DFT results

amorphous Ga-Zn mixed oxide with a molar Ga-to-Zn ratio of 5:1, Ga atom (bonded to 4 O at 1.78 to 1.87 Å), defect-free, melt-quenched sample 5; r²SCAN with semicore states (remark: such values missed their lab check; a learned potential made the glass; the sign means little, as η is near 1); ⁷¹Ga C_Q -16.8 MHz
amorphous In-Ga mixed oxide with a molar In-to-Ga ratio of 1:5, Ga atom (bonded to 4 O; 3.34 Å from the defect) at an O vacancy (charge +2; the missing O was bonded to 1 In and 2 Ga; nearest metals Ga at 2.2 Å, In at 2.3 Å, Ga at 2.7 Å, Ga at 2.9 Å and Ga at 3.3 Å); HSE06 on r²SCAN geometries (remark: such values missed their lab check; a learned potential made the glass); ⁷¹Ga C_Q 11.3 MHz
amorphous multicomponent oxide with In, Ga and Zn cations in a mole ratio of 1:4:1, Ga atom (bonded to 5 O; to 4 O without the defect; 3.71 Å from the defect) at an O vacancy holding two H (charge +2; as one H on metal and a hydroxyl; the missing O was bonded to 2 Ga and 1 Zn; nearest metals Ga at 1.8 Å, Ga at 1.9 Å, Zn at 2.6 Å, Ga at 2.9 Å and Ga at 3.7 Å); HSE06 on r²SCAN geometries (remark: such values missed their lab check; a learned potential made the glass); ⁷¹Ga C_Q 18.0 MHz
InGaZnO4 quenched into the amorphous state at 270 K ps⁻¹, Ga atom (bonded to 4 O; 3.79 Å from the defect) at an O vacancy (charge +2; the missing O was bonded to 1 In, 1 Ga and 1 Zn; nearest metals Zn at 1.9 Å, In at 2.2 Å, Zn at 2.5 Å, Ga at 3.1 Å and Zn at 3.4 Å); LAK on r²SCAN geometries (remark: such values missed their lab check; a learned potential made the glass; includes a lasting rearrangement of the glass); ⁷¹Ga C_Q 14.1 MHz
amorphous Ga-Zn oxide (Ga:Zn = 1:1), Ga atom (bonded to 4 O at 1.81 to 1.93 Å), defect-free, quenched sample 7; LAK on r²SCAN geometries (remark: such values missed their lab check; a learned potential made the glass); ⁷¹Ga C_Q 17.4 MHz
amorphous multicomponent oxide with In, Ga and Zn cations in a mole ratio of 3:1:1, Ga atom (bonded to 4 O; 3.91 Å from the defect) at interstitial H (charge -1; as H on metal; nearest metals In at 1.7 Å, Ga at 2.4 Å, Ga at 2.9 Å, In at 2.9 Å and In at 3.2 Å); LAK on r²SCAN geometries (remark: such values missed their lab check; a learned potential made the glass; usually not the lowest form at this charge); ⁷¹Ga C_Q 19.8 MHz
amorphous Ga-Zn mixed oxide with a molar Ga-to-Zn ratio of 2:1, Ga atom (bonded to 5 O at 1.83 to 2.08 Å), defect-free, melt-quenched sample 3; r²SCAN with semicore states (remark: such values missed their lab check; a learned potential made the glass); ⁷¹Ga C_Q -18.6 MHz
amorphous In-Ga mixed oxide with a molar In-to-Ga ratio of 3:1, Ga atom (bonded to 4 O at 1.83 to 1.87 Å), defect-free, melt-quenched sample 5; LAK on r²SCAN geometries (remark: such values missed their lab check; a learned potential made the glass); ⁷¹Ga C_Q 11.9 MHz
amorphous multicomponent oxide with In, Ga and Zn cations in a mole ratio of 2:3:1, Ga atom (bonded to 5 O; 2.57 Å from the defect) at an O vacancy (charge +2; the missing O was bonded to 2 In and 2 Ga; nearest metals Ga at 2.4 Å, In at 2.5 Å, Ga at 2.6 Å, In at 2.9 Å and In at 3.6 Å); LAK on r²SCAN geometries (remark: such values missed their lab check; a learned potential made the glass); ⁷¹Ga C_Q 23.1 MHz
amorphous multicomponent oxide with In, Ga and Zn cations in a mole ratio of 3:2:1, Ga atom (bonded to 4 O at 1.80 to 1.91 Å), defect-free, melt-quenched sample 8; r²SCAN with semicore states (remark: such values missed their lab check; a learned potential made the glass); ⁷¹Ga C_Q 22.7 MHz
amorphous In-Ga mixed oxide with a molar In-to-Ga ratio of 1:1, Ga atom (bonded to 4 O; 3.07 Å from the defect) at an O vacancy (charge +2; the missing O was bonded to 2 In and 1 Ga; nearest metals In at 1.9 Å, In at 2.3 Å, Ga at 2.6 Å, Ga at 3.1 Å and In at 3.2 Å); LAK on r²SCAN geometries (remark: such values missed their lab check; a learned potential made the glass); ⁷¹Ga C_Q -16.6 MHz
amorphous In-Ga oxide (In:Ga = 1:2), Ga atom (bonded to 4 O and 1 H; to 5 O without the defect; 1.89 Å from the defect) at an O vacancy holding one H (charge +1; as H on metal; the missing O was bonded to 1 In and 2 Ga; nearest metals Ga at 1.8 Å, Ga at 1.9 Å, In at 2.1 Å, Ga at 3.0 Å and Ga at 3.3 Å); r2SCAN meta-GGA (remark: such values missed their lab check; a learned potential made the glass); ⁷¹Ga C_Q -18.0 MHz; EFG tensor asymmetry 0.70
amorphous multicomponent oxide with In, Ga and Zn cations in a mole ratio of 1:3:6, Ga atom (bonded to 4 O; 2.17 Å from the defect) at an O vacancy (charge +2; the missing O was bonded to 1 Ga and 3 Zn; nearest metals Zn at 2.0 Å, Zn at 2.0 Å, Ga at 2.2 Å, Zn at 2.8 Å and Ga at 3.0 Å); r2SCAN meta-GGA (remark: such values missed their lab check; a learned potential made the glass; includes a lasting rearrangement of the glass); ⁷¹Ga C_Q -28.4 MHz; EFG tensor asymmetry 0.47
amorphous Ga2O3, Ga atom (bonded to 5 O; 2.94 Å from the defect) at an O vacancy holding two H (charge 0; as two H on metals; the missing O was bonded to 3 Ga; nearest metals Ga at 1.9 Å, Ga at 2.2 Å, Ga at 2.6 Å, Ga at 2.7 Å and Ga at 2.9 Å); r2SCAN meta-GGA (remark: such values missed their lab check; a learned potential made the glass); ⁷¹Ga C_Q 16.2 MHz; EFG tensor asymmetry 0.55
amorphous In-Ga-Zn oxide (In:Ga:Zn = 1:1:4), Ga atom (bonded to 4 O; 3.90 Å from the defect) at an O vacancy holding two H (charge +2; as one H on metal and a hydroxyl; the missing O was bonded to 1 In, 1 Ga and 2 Zn; nearest metals Ga at 1.9 Å, Zn at 2.0 Å, In at 2.6 Å, Ga at 3.3 Å and Zn at 3.5 Å); r2SCAN meta-GGA (remark: such values missed their lab check; a learned potential made the glass; the structure isn't a minimum in HSE06); ⁷¹Ga C_Q -14.9 MHz; EFG tensor asymmetry 0.19
amorphous multicomponent oxide with In, Ga and Zn cations in a mole ratio of 4:1:1, Ga atom (bonded to 4 O; 3.43 Å from the defect) at interstitial H (charge -1; as a hydroxyl; nearest metals Zn at 2.4 Å, In at 2.5 Å, Zn at 2.7 Å, In at 2.8 Å and In at 3.0 Å); HSE06 on r²SCAN geometries (remark: such values missed their lab check; a learned potential made the glass; it may ionize in a larger cell; metals trap two of the electrons, and in HSE06 such forms are almost never as stable as charge +1); ⁷¹Ga C_Q 11.4 MHz
amorphous In-Ga-Zn oxide (In:Ga:Zn = 2:1:3), Ga atom (bonded to 4 O; 3.29 Å from the defect) at an O vacancy (charge +2; the missing O was bonded to 1 Ga and 2 Zn; nearest metals Zn at 2.0 Å, Ga at 2.4 Å, Zn at 2.7 Å, Zn at 2.8 Å and Ga at 3.3 Å); LAK on r²SCAN geometries (remark: such values missed their lab check; a learned potential made the glass; includes a lasting rearrangement of the glass); ⁷¹Ga C_Q 9.2 MHz
amorphous multicomponent oxide with In, Ga and Zn cations in a mole ratio of 1:3:2, Ga atom (bonded to 4 O; 3.80 Å from the defect) at an O vacancy holding one H (charge +1; as H on metal; the missing O was bonded to 2 Ga and 1 Zn; nearest metals Ga at 1.8 Å, Zn at 2.0 Å, Ga at 2.8 Å, Zn at 3.3 Å and Ga at 3.5 Å); r2SCAN meta-GGA (remark: such values missed their lab check; a learned potential made the glass; includes a lasting rearrangement of the glass); ⁷¹Ga C_Q -11.8 MHz; EFG tensor asymmetry 0.29
amorphous multicomponent oxide with In, Ga and Zn cations in a mole ratio of 1:2:1, Ga atom (bonded to 4 O; to 5 O without the defect; 2.51 Å from the defect) at an O vacancy holding one H (charge -1; as H on metal; the missing O was bonded to 2 In, 1 Ga and 1 Zn; nearest metals Zn at 1.9 Å, In at 2.3 Å, In at 2.3 Å, Ga at 2.5 Å and In at 3.4 Å); LAK on r²SCAN geometries (remark: such values missed their lab check; a learned potential made the glass; it may ionize in a larger cell; metals trap two of the electrons, and in HSE06 such forms are almost never as stable as charge +1); ⁷¹Ga C_Q 10.7 MHz
amorphous multicomponent oxide with In, Ga and Zn cations in a mole ratio of 10:1:1, Ga atom (bonded to 5 O; 3.66 Å from the defect) at interstitial H (charge +1; as a hydroxyl; nearest metals In at 2.7 Å, In at 2.7 Å, In at 2.7 Å, In at 3.2 Å and In at 3.2 Å); r2SCAN meta-GGA (remark: such values missed their lab check; a learned potential made the glass; the structure isn't a minimum in HSE06; the sign means little, as η is near 1); ⁷¹Ga C_Q -15.5 MHz; EFG tensor asymmetry 0.95
amorphous In-Ga-Zn oxide (In:Ga:Zn = 1:1:2), Ga atom (bonded to 5 O at 1.88 to 2.02 Å), defect-free, quenched sample 7; r²SCAN with semicore states (remark: such values missed their lab check; a learned potential made the glass); ⁷¹Ga C_Q 21.7 MHz
amorphous Ga-Zn mixed oxide with a molar Ga-to-Zn ratio of 1:2, Ga atom (bonded to 4 O; 2.53 Å from the defect) at an O vacancy holding two H (charge +2; as one H on metal and a hydroxyl; the missing O was bonded to 1 Ga and 3 Zn; nearest metals Zn at 1.7 Å, Zn at 2.0 Å, Zn at 2.9 Å, Ga at 3.0 Å and Zn at 3.1 Å); HSE06 on r²SCAN geometries (remark: such values missed their lab check; a learned potential made the glass; includes a lasting rearrangement of the glass); ⁷¹Ga C_Q 20.3 MHz